[HSE06] hafnia (HfO2) (Pca21, no. 29), Sc at the Hf position next to Ta at the Hf position, charge -1, spin 1/2, about C1 symmetry, nucleus: O with 1 Ta at 2.13 Å and 3 Hf at 2.13 to 2.24 Å, 2.13 Å from the atom with the most spin (remark: the electron may be partly the host's own): smallest-magnitude principal value of the ¹⁷O hyperfine tensor = 4.35 MHz, principal component of A(¹⁷O) with the second-largest magnitude = 5.32 MHz, ¹⁷O principal hyperfine coupling constant (largest in magnitude) = -6.02 MHz, A_iso^core(¹⁷O) = 1.42 MHz